Relaxed structures from a DFT study of Mg on Ga's site at the Ga core of the 30° Shockley partial in GaP (F-43m)

They can include metastable forms and reference structures, such as a clean host or a free molecule. Learned potentials proposed many of the starting structures, and made any amorphous part.

The defect in the dipole's cell (Ga287MgP288, charge -1), relaxed in r2SCAN:
576
Lattice="20.6184 -18.908 0.9328 19.5518 18.908 -0.8187 0 0 15.4207" pbc="T T T"
P 12.016 9.05 -0.352
Ga 27.62 9.83 -0.271
P 16.536 5.894 -0.178
Ga 25.443 6.669 -0.194
P 18.741 9.033 -0.157
P 25.411 9.028 -0.198
Ga 14.263 9.834 -0.226
P 14.284 12.193 -0.203
Ga 16.6 3.54 -0.114
Ga 23.291 3.526 -0.093
P 23.224 5.885 -0.145
Ga 18.767 6.675 -0.145
Ga 20.967 9.815 -0.149
P 20.97 12.175 -0.114
Ga 16.523 12.977 -0.125
Ga 23.188 12.959 -0.141
P 23.215 15.319 -0.068
P 16.589 15.336 -0.037
Ga 18.825 16.129 -0.014
P 12.471 -0.44 0.14
Ga 14.627 0.399 0.05
Ga 25.819 -2.753 0.216
P 30.293 -3.488 0.309
Ga 12.492 -2.806 0.278
Ga 30.368 -5.835 0.448
Ga 10.315 -6.057 0.454
P 10.346 -3.742 0.459
P 8.069 -6.736 0.574
Ga 5.863 -2.788 0.692
Mg 32.636 -2.7 0.821
P 5.908 -0.41 0.827
Ga 3.758 0.424 0.933
P 39.642 -0.409 1.068
Ga 37.43 0.386 1.13
P 4.059 2.773 1.159
Ga 6.327 3.545 1.22
P 32.903 -0.272 1.308
P 6.385 5.907 1.317
Ga 33.168 3.605 1.456
P 33.2 5.959 1.487
Ga 8.64 6.669 1.495
Ga 10.897 9.883 1.546
P 9.215 -0.599 1.617
P 10.986 2.7 1.623
P 30.944 2.924 1.626
Ga 28.76 6.731 1.617
P 28.742 9.079 1.636
Ga 13.214 3.535 1.729
P 13.163 5.895 1.653
P 26.561 5.9 1.725
Ga 15.403 6.679 1.735
P 15.388 9.037 1.714
Ga 24.301 9.81 1.739
P 17.725 2.745 1.837
P 24.409 2.743 1.837
Ga 19.951 3.529 1.847
Ga 26.621 3.535 1.776
P 19.887 5.886 1.79
Ga 22.111 6.669 1.783
P 22.081 9.028 1.774
Ga 17.622 9.823 1.769
P 17.638 12.183 1.804
P 24.296 12.169 1.768
Ga 19.866 12.97 1.824
P 28.911 -0.385 1.878
Ga 24.54 0.383 1.931
P 19.922 15.331 1.906
Ga 22.145 16.13 1.888
P 15.649 -0.399 2.031
P 22.323 -0.405 1.968
Ga 11.305 0.378 1.994
Ga 17.862 0.391 1.987
P 18.007 -16.144 2.131
Ga 20.227 -15.348 2.096
P 20.228 -3.544 2.103
Ga 15.776 -2.757 2.131
Ga 22.453 -2.762 2.103
P 20.294 -12.984 2.169
Ga 15.862 -12.178 2.229
Ga 22.524 -12.199 2.176
P 15.866 -9.821 2.25
P 22.546 -9.836 2.201
Ga 24.782 -9.053 2.241
Ga 18.087 -9.042 2.205
P 18.064 -6.684 2.187
P 24.772 -6.691 2.213
Ga 20.288 -5.903 2.169
P 13.571 -3.559 2.223
P 26.948 -3.535 2.194
Ga 29.187 -2.722 2.192
Ga 30.964 0.664 2.235
Ga 13.611 -5.919 2.265
Ga 27.011 -5.896 2.275
Ga 9.19 -2.887 2.31
P 29.282 -9.861 2.383
Ga 11.417 -9.073 2.377
P 11.403 -6.722 2.402
P 31.538 -6.648 2.417
Ga 6.956 -5.959 2.515
P 6.976 -3.607 2.565
Ga 7.215 0.394 2.633
Ga 33.806 -5.889 2.665
P 33.906 -3.557 2.793
Ga 36.119 -2.788 2.863
P 2.735 -0.408 2.866
Ga 0.533 0.401 2.924
P 36.343 -0.416 3.049
P 7.499 2.713 3.134
Ga 34.16 0.41 3.152
P 34.26 2.793 3.356
Ga 32.097 6.727 3.434
Ga 9.779 3.45 3.475
P 9.775 5.839 3.455
P 12.017 9.048 3.502
Ga 29.884 3.711 3.565
P 29.855 6.035 3.552
Ga 12.014 6.672 3.554
Ga 14.265 9.821 3.636
Ga 27.632 9.836 3.582
P 14.351 2.743 3.699
P 27.729 2.758 3.699
Ga 16.59 3.528 3.745
P 16.531 5.886 3.678
P 23.232 5.888 3.708
Ga 18.764 6.671 3.711
Ga 25.45 6.679 3.658
P 18.744 9.031 3.697
P 25.418 9.038 3.656
Ga 20.971 9.817 3.705
P 14.289 12.177 3.664
P 20.983 12.18 3.738
Ga 16.525 12.971 3.738
Ga 23.206 12.969 3.713
Ga 27.814 0.37 3.815
P 21.077 2.742 3.782
Ga 23.294 3.528 3.759
P 16.61 15.33 3.845
P 23.261 15.335 3.784
P 19.004 -0.403 3.906
P 25.61 -0.404 3.898
Ga 14.474 0.394 3.929
Ga 21.212 0.385 3.886
Ga 18.833 16.128 3.858
P 21.333 -16.138 4.017
Ga 23.569 -15.34 4.025
Ga 19.112 -2.76 4.022
P 12.231 -0.415 4.038
Ga 16.912 -15.334 4.079
P 16.967 -12.971 4.141
P 23.641 -12.979 4.107
Ga 19.186 -12.189 4.105
P 19.199 -9.828 4.13
Ga 21.427 -9.047 4.126
P 21.408 -6.687 4.106
Ga 16.952 -5.905 4.116
Ga 23.641 -5.907 4.126
P 16.898 -3.547 4.055
P 23.577 -3.549 4.056
Ga 12.439 -2.769 4.137
Ga 25.806 -2.757 4.086
Ga 25.883 -12.196 4.167
P 25.917 -9.83 4.182
Ga 14.757 -9.048 4.189
P 14.736 -6.693 4.178
P 28.176 -6.661 4.229
P 30.456 -3.434 4.206
P 12.545 -9.838 4.274
Ga 28.162 -9.037 4.282
Ga 10.259 -5.899 4.318
Ga 30.423 -5.818 4.31
P 10.222 -3.507 4.329
P 8.061 -6.717 4.429
Ga 5.937 -2.788 4.54
P 6.189 -0.42 4.636
Ga 32.773 -2.737 4.666
Ga 31.015 0.634 4.717
Ga 3.941 0.398 4.755
P 39.588 -0.408 4.944
Ga 37.384 0.397 5.01
P 4.09 2.761 5.003
P 33.065 -0.404 5.085
Ga 6.346 3.535 5.059
P 6.396 5.902 5.16
Ga 33.187 3.625 5.297
P 33.205 5.972 5.347
Ga 8.645 6.67 5.343
P 30.991 2.88 5.437
Ga 10.899 9.871 5.402
P 10.943 2.675 5.502
P 13.151 5.877 5.512
Ga 28.753 6.744 5.501
P 28.739 9.088 5.502
Ga 13.194 3.51 5.594
Ga 26.61 3.541 5.614
P 19.889 5.885 5.643
P 26.556 5.905 5.582
Ga 15.398 6.663 5.592
Ga 22.113 6.667 5.635
P 15.39 9.022 5.57
P 22.081 9.025 5.628
Ga 17.625 9.813 5.624
Ga 24.301 9.806 5.594
P 24.292 12.162 5.628
P 29.069 -0.338 5.722
P 17.731 2.744 5.687
P 24.4 2.746 5.694
Ga 19.955 3.528 5.699
P 17.647 12.173 5.657
Ga 19.875 12.966 5.676
Ga 22.162 16.135 5.732
P 15.67 -0.405 5.827
P 22.301 -0.406 5.839
Ga 17.876 0.39 5.807
Ga 24.508 0.385 5.81
P 19.942 15.328 5.759
P 18.002 -16.139 5.991
Ga 20.224 -15.342 5.955
P 20.293 -12.979 6.025
Ga 22.523 -12.188 6.033
P 18.063 -6.683 6.048
Ga 20.287 -5.903 6.028
P 13.573 -3.564 6.044
P 20.224 -3.545 5.965
P 26.999 -3.515 6.036
Ga 15.777 -2.762 5.97
Ga 22.447 -2.763 5.963
Ga 11.175 0.368 6.043
Ga 15.869 -12.175 6.084
P 15.868 -9.819 6.11
P 22.551 -9.827 6.056
Ga 18.088 -9.042 6.064
Ga 24.789 -9.043 6.098
P 24.786 -6.679 6.067
Ga 13.614 -5.923 6.105
Ga 27.029 -5.881 6.129
Ga 29.247 -2.678 6.057
P 29.284 -9.859 6.236
Ga 11.417 -9.075 6.2
P 11.405 -6.726 6.194
P 31.535 -6.659 6.284
Ga 6.951 -5.97 6.382
Ga 9.159 -2.884 6.378
Ga 33.79 -5.905 6.51
P 6.953 -3.623 6.459
P 33.834 -3.542 6.628
Ga 36.095 -2.768 6.7
P 2.771 -0.401 6.657
Ga 0.564 0.402 6.734
Ga 7.083 0.412 6.687
P 36.271 -0.4 6.935
P 7.462 2.741 7.011
P 9.157 -0.593 7.065
Ga 34.053 0.418 7.059
P 34.237 2.787 7.207
Ga 9.756 3.47 7.344
P 9.767 5.851 7.312
Ga 32.086 6.733 7.291
Ga 29.897 3.593 7.392
P 29.871 5.955 7.395
Ga 12.012 6.671 7.411
P 12.018 9.047 7.357
Ga 27.619 9.832 7.442
P 27.712 2.771 7.544
P 16.539 5.887 7.531
Ga 25.441 6.67 7.517
P 25.411 9.029 7.513
Ga 14.266 9.822 7.482
P 14.291 12.185 7.506
Ga 27.885 0.415 7.615
P 14.374 2.741 7.551
P 21.07 2.74 7.641
Ga 16.602 3.534 7.596
Ga 23.289 3.527 7.617
P 23.224 5.886 7.566
Ga 18.77 6.67 7.565
P 18.746 9.028 7.553
Ga 20.971 9.812 7.561
P 20.976 12.171 7.596
Ga 16.533 12.969 7.585
Ga 23.194 12.958 7.569
P 23.223 15.318 7.644
P 25.666 -0.394 7.724
Ga 21.179 0.383 7.749
P 16.6 15.33 7.675
Ga 18.839 16.13 7.699
P 12.471 -0.44 7.85
P 18.963 -0.401 7.769
Ga 14.627 0.397 7.76
P 21.343 -16.139 7.864
Ga 16.903 -15.347 7.938
Ga 23.58 -15.342 7.869
P 16.878 -3.543 7.912
P 23.595 -3.543 7.903
Ga 19.094 -2.758 7.877
Ga 25.831 -2.749 7.926
P 16.961 -12.981 7.999
P 23.645 -12.981 7.953
Ga 19.182 -12.195 7.962
Ga 25.889 -12.206 8.015
P 19.201 -9.832 7.985
P 25.918 -9.837 8.035
Ga 14.745 -9.047 8.046
Ga 21.428 -9.047 7.981
P 14.72 -6.688 8.036
P 21.414 -6.687 7.959
Ga 16.939 -5.903 7.973
Ga 23.647 -5.903 7.979
Ga 12.492 -2.806 7.989
P 12.523 -9.818 8.131
Ga 28.162 -9.044 8.138
P 28.17 -6.667 8.087
P 30.428 -3.446 8.081
Ga 10.314 -6.057 8.165
Ga 30.415 -5.831 8.177
P 10.346 -3.742 8.169
P 8.069 -6.734 8.286
Ga 5.87 -2.788 8.403
Ga 32.7 -2.705 8.535
P 5.911 -0.41 8.538
Ga 3.761 0.425 8.645
P 39.645 -0.408 8.778
Ga 37.435 0.39 8.84
P 4.061 2.774 8.87
Ga 6.329 3.545 8.93
P 32.874 -0.359 8.957
P 6.385 5.907 9.027
Ga 33.165 3.598 9.165
P 33.197 5.951 9.197
Ga 8.64 6.667 9.206
P 9.216 -0.6 9.328
P 10.986 2.698 9.333
P 30.953 2.882 9.329
Ga 28.758 6.729 9.33
P 28.741 9.077 9.348
Ga 10.898 9.863 9.261
Ga 13.214 3.532 9.439
P 13.164 5.891 9.363
P 26.559 5.9 9.436
Ga 15.406 6.669 9.442
P 15.394 9.025 9.416
P 17.725 2.744 9.549
P 24.406 2.744 9.547
Ga 26.617 3.535 9.487
P 19.887 5.885 9.502
Ga 22.111 6.668 9.494
P 22.082 9.027 9.486
Ga 17.627 9.817 9.477
Ga 24.301 9.81 9.45
P 17.644 12.177 9.512
P 24.297 12.168 9.48
Ga 19.872 12.966 9.532
P 28.888 -0.395 9.59
Ga 24.534 0.384 9.64
Ga 19.95 3.527 9.558
P 19.932 15.328 9.614
Ga 22.152 16.129 9.597
P 15.649 -0.399 9.741
P 22.319 -0.405 9.676
Ga 11.306 0.377 9.704
Ga 17.861 0.39 9.698
P 18.011 -16.145 9.842
Ga 20.231 -15.347 9.807
P 20.224 -3.546 9.809
Ga 15.775 -2.758 9.842
Ga 22.447 -2.763 9.805
P 20.295 -12.985 9.879
Ga 15.86 -12.185 9.94
Ga 22.525 -12.198 9.886
P 22.548 -9.836 9.911
Ga 18.084 -9.046 9.915
P 18.062 -6.687 9.896
P 24.776 -6.69 9.922
Ga 20.286 -5.905 9.877
P 13.57 -3.56 9.934
P 26.97 -3.536 9.894
Ga 29.211 -2.717 9.939
P 15.864 -9.827 9.96
Ga 24.784 -9.052 9.951
Ga 13.61 -5.92 9.976
Ga 27.015 -5.897 9.989
Ga 9.192 -2.887 10.022
Ga 30.943 0.62 9.963
P 29.28 -9.863 10.095
Ga 11.415 -9.072 10.089
P 11.402 -6.721 10.114
P 31.535 -6.667 10.141
Ga 6.957 -5.958 10.227
P 6.978 -3.606 10.278
Ga 7.216 0.393 10.345
Ga 33.792 -5.914 10.356
P 33.84 -3.553 10.431
Ga 36.106 -2.785 10.544
P 2.734 -0.409 10.576
Ga 0.532 0.4 10.637
P 36.337 -0.423 10.752
P 7.499 2.711 10.845
Ga 34.138 0.35 10.867
P 34.246 2.748 11.051
Ga 32.094 6.721 11.143
Ga 9.779 3.448 11.185
P 9.774 5.835 11.165
P 12.016 9.039 11.214
Ga 29.888 3.687 11.27
P 29.857 6.015 11.257
Ga 12.014 6.665 11.265
Ga 14.266 9.81 11.328
Ga 27.631 9.836 11.292
P 14.292 12.162 11.347
P 14.35 2.743 11.41
P 27.725 2.752 11.407
P 16.53 5.886 11.39
P 23.23 5.888 11.42
Ga 18.763 6.67 11.422
Ga 25.448 6.679 11.369
P 18.743 9.03 11.409
P 25.417 9.038 11.367
Ga 20.971 9.817 11.416
Ga 16.523 12.968 11.44
Ga 23.205 12.969 11.424
Ga 27.8 0.366 11.534
P 21.076 2.741 11.494
Ga 16.59 3.528 11.456
Ga 23.292 3.527 11.47
P 20.982 12.179 11.45
P 16.596 15.328 11.53
P 23.261 15.334 11.495
P 19.002 -0.404 11.617
P 25.598 -0.409 11.604
Ga 14.474 0.393 11.64
Ga 21.211 0.384 11.597
Ga 18.823 16.125 11.551
P 21.333 -16.14 11.728
Ga 23.569 -15.342 11.736
Ga 19.111 -2.761 11.731
P 12.231 -0.415 11.749
Ga 16.9 -15.355 11.788
P 23.639 -12.981 11.817
Ga 19.179 -12.199 11.815
P 19.194 -9.836 11.839
Ga 21.422 -9.053 11.834
P 21.403 -6.693 11.813
Ga 16.95 -5.907 11.826
Ga 23.634 -5.913 11.833
P 23.565 -3.554 11.753
P 16.897 -3.549 11.765
Ga 12.439 -2.769 11.849
Ga 25.79 -2.763 11.778
P 16.958 -12.987 11.851
Ga 25.881 -12.199 11.878
P 25.913 -9.834 11.892
Ga 14.756 -9.052 11.899
P 14.735 -6.696 11.887
P 28.169 -6.669 11.942
P 30.435 -3.446 11.935
P 12.543 -9.842 11.983
Ga 28.159 -9.044 11.996
Ga 10.259 -5.899 12.03
Ga 30.416 -5.831 12.034
P 10.222 -3.507 12.041
P 8.061 -6.717 12.141
Ga 5.937 -2.788 12.252
P 6.188 -0.421 12.346
Ga 32.75 -2.759 12.379
Ga 31.01 0.603 12.447
Ga 3.939 0.396 12.466
P 39.578 -0.411 12.65
Ga 37.37 0.388 12.733
P 4.089 2.759 12.714
P 33.061 -0.427 12.817
Ga 6.345 3.532 12.77
P 6.393 5.897 12.871
Ga 33.183 3.608 12.999
P 30.987 2.858 13.148
P 33.203 5.959 13.05
Ga 8.642 6.664 13.053
Ga 10.894 9.868 13.113
P 10.943 2.675 13.213
P 13.151 5.877 13.224
Ga 28.753 6.739 13.205
P 28.74 9.083 13.209
Ga 13.193 3.51 13.305
Ga 26.609 3.538 13.325
P 26.556 5.903 13.291
Ga 15.395 6.669 13.301
Ga 22.112 6.667 13.347
P 15.384 9.03 13.278
P 22.079 9.026 13.34
Ga 17.62 9.817 13.332
Ga 24.299 9.806 13.305
P 24.29 12.163 13.34
P 29.049 -0.36 13.428
P 17.73 2.745 13.4
P 24.4 2.743 13.404
Ga 19.954 3.528 13.411
P 19.888 5.886 13.355
P 17.639 12.177 13.367
Ga 19.868 12.968 13.384
Ga 22.151 16.134 13.439
P 15.671 -0.405 13.538
P 22.3 -0.409 13.549
Ga 17.877 0.39 13.519
Ga 24.506 0.381 13.523
P 19.928 15.329 13.462
P 17.996 -16.146 13.702
Ga 20.219 -15.347 13.665
P 20.288 -12.984 13.735
Ga 22.517 -12.194 13.743
Ga 20.285 -5.906 13.737
P 20.223 -3.547 13.674
P 26.942 -3.531 13.724
Ga 15.778 -2.762 13.681
Ga 22.447 -2.766 13.67
Ga 15.865 -12.182 13.794
P 15.866 -9.824 13.819
P 22.543 -9.834 13.766
Ga 24.78 -9.052 13.807
Ga 18.085 -9.045 13.773
P 18.061 -6.686 13.757
P 24.771 -6.69 13.775
Ga 13.615 -5.924 13.815
Ga 27.01 -5.894 13.839
P 13.574 -3.565 13.755
Ga 29.174 -2.712 13.769
Ga 11.174 0.368 13.754
P 29.279 -9.868 13.948
Ga 11.417 -9.077 13.91
P 11.405 -6.728 13.904
P 31.533 -6.669 13.996
Ga 6.95 -5.97 14.093
Ga 9.157 -2.885 14.09
Ga 33.801 -5.921 14.191
P 6.951 -3.623 14.171
P 33.857 -3.601 14.26
Ga 36.073 -2.788 14.391
P 2.765 -0.402 14.366
Ga 0.557 0.398 14.443
Ga 7.082 0.411 14.398
P 36.255 -0.412 14.649
P 7.461 2.74 14.722
P 9.156 -0.593 14.775
Ga 34.043 0.431 14.81
P 34.241 2.802 14.911
P 9.766 5.851 15.023
Ga 32.089 6.729 14.998
Ga 9.756 3.47 15.055
Ga 29.893 3.598 15.1
P 29.871 5.958 15.099
Ga 12.01 6.676 15.122
Ga 27.89 0.411 15.331
P 14.373 2.743 15.263
P 27.711 2.769 15.252
P 25.668 -0.396 15.435
P 21.072 2.74 15.351
P 18.965 -0.401 15.48
Ga 21.181 0.381 15.461
P 21.338 -16.142 15.574
Ga 16.903 -15.34 15.648
Ga 23.574 -15.347 15.579
P 16.881 -3.543 15.623
P 23.586 -3.545 15.614
Ga 19.099 -2.758 15.588
P 16.962 -12.975 15.709
P 23.638 -12.988 15.663
Ga 19.182 -12.193 15.673
Ga 25.881 -12.216 15.726
P 25.905 -9.851 15.745
P 19.2 -9.831 15.696
Ga 21.427 -9.048 15.692
P 14.721 -6.688 15.745
P 21.411 -6.688 15.67
Ga 16.94 -5.903 15.683
Ga 23.643 -5.905 15.69
P 12.525 -9.821 15.838
Ga 28.145 -9.063 15.849
Ga 14.746 -9.047 15.755
P 28.143 -6.698 15.794
